First-principles data

LiLu2IrO6 (P21/c) | DFT-r2SCAN | electrons per atom (filled shells, Lu 5d): 1.2 | band centre from the valence band top (filled shells, Lu 5d): -4.28 eV | electrons per atom (filled shells, Lu 4f): 14 | band centre from the valence band top (filled shells, Lu 4f): -3.20 eV | electrons per atom (filled shells, Ir 5d): 6.4 | band centre from the valence band top (filled shells, Ir 5d): -4.62 eV
ScSe5Y4 (I4/mmm) | DFT-r2SCAN | nearest neighbours (Sc–Se): 2.74 Å | nearest neighbours (Y–Se): 2.86 Å